monoclinic HfTiSe<sub>4</sub> (hafnium titanium selenide) [No. 12] by OFR2 (remark: doubtful: it includes the strain energy of another functional's geometry) → formation energy -1.33 eV per atom
Cu7Si [Fm-3m], -1% uniaxial strain along [110] by GFN1-xTB (tight binding) → lowest optical phonon at the zone centre (negative if imaginary) 38.33 cm⁻¹
BaCaPd2Al4 [Amm2] by HSE06 → bulk modulus 51 GPa
tetragonal Ni<sub>5</sub>GeSn [No. 123] by AM05 → calculated band gap 0.00 eV
tetragonal CsZnTlF<sub>4</sub> (cesium zinc thallium fluoride) [No. 107], uniaxial [001] strain of +1% by PBEsol → volume 18.1 Å³ per atom
rhombohedral NbCo<sub>3</sub>Si<sub>4</sub> (niobium cobalt silicide) [No. 146] by HSE06 → calculated band gap 0.00 eV
orthorhombic GeSi<sub>5</sub> [No. 44] by PBEsol (remark: without LO-TO splitting) → highest zone-center phonon 499 cm⁻¹
rhombohedral intermetallic RhIr<sub>2</sub>Al<sub>4</sub> [No. 166] by r²SCAN+SOC → volume 14.7 Å³ per atom
tetragonal NaMgP (sodium magnesium phosphide) [No. 129] by r²SCAN → volume 21.1 Å³ per atom
tetragonal HfPdZnSi<sub>2</sub> (hafnium palladium zinc silicide) [No. 119] by PET-OMat-S (machine-learned potential) → lowest optical phonon at the zone centre (negative if imaginary) 104.9 cm⁻¹
rhombohedral Sn<sub>2</sub>Ge<sub>3</sub>SiN<sub>8</sub> [No. 160], +1.5% axial strain along [0001] at fixed cross-section by r²SCANh → calculated band gap 2.49 eV
tetragonal Mg<sub>2</sub>Os<sub>2</sub>P (magnesium osmium phosphide) [No. 127] by PET-OMat-S (machine-learned potential) → volume 16.4 Å³ per atom